Relaxed structures from a DFT study of the gas-phase oxidative addition Ru(CO)3 + GeH4 → RuH(GeH3)(CO)3

They can include metastable forms and fragments. Learned potentials proposed many of the starting structures.

A free molecule (3 C, 1 Ge, 4 H, 3 O and 1 Ru atoms, singlet), relaxed in ωB97X-D3(BJ):
12
pbc="F F F"
Ru 0.235 0.342 -0.592
C -0.282 -1.333 -1.413
O -0.664 -2.313 -1.848
C 0.433 1.791 0.676
O 0.467 2.622 1.453
C 0.076 1.444 -2.186
O -0.1 2.098 -3.102
Ge 0.24 -1.045 1.481
H -0.643 -2.308 1.416
H -0.172 -0.296 2.766
H 1.689 -1.548 1.725
H -1.278 0.544 -0.375

An intermediate (3 C, 1 Ge, 4 H, 3 O and 1 Ru atoms, singlet), relaxed in ωB97X-D3(BJ):
12
pbc="F F F"
Ru 0.074 0.468 -0.079
C 0.917 2.157 0.044
O 1.449 3.166 0.137
C 0.762 0.31 -1.871
O 1.074 0.247 -2.97
C -1.318 1.135 1.072
O -2.205 1.546 1.667
Ge -0.12 -1.881 0.442
H -1.088 -0.879 -0.523
H 1.028 -0.827 0.958
H -0.996 -2.44 1.565
H 0.424 -3.003 -0.443

An intermediate (3 C, 1 Ge, 4 H, 3 O and 1 Ru atoms, singlet), relaxed in ωB97X-V:
12
pbc="F F F"
Ru 0.071 0.465 -0.081
C 0.948 2.135 0.074
O 1.501 3.13 0.187
C 0.752 0.332 -1.879
O 1.06 0.289 -2.981
C -1.335 1.159 1.041
O -2.225 1.591 1.615
Ge -0.124 -1.901 0.449
H -1.08 -0.896 -0.518
H 1.009 -0.825 0.955
H -1.004 -2.457 1.571
H 0.427 -3.023 -0.432

A free molecule (3 C, 1 Ge, 4 H, 3 O and 1 Ru atoms, singlet), relaxed in ωB97X-D3(BJ):
12
pbc="F F F"
Ru 0.138 0.901 -0.53
C 1.747 0.973 0.576
O 2.655 0.927 1.263
C 0.878 -0.184 -1.954
O 1.239 -0.868 -2.788
C -1.068 1.705 0.754
O -1.834 2.115 1.488
Ge -0.512 -1.197 0.467
H -0.609 -2.316 -0.589
H -1.885 -1.089 1.16
H 0.505 -1.661 1.535
H -1.252 0.692 -1.383
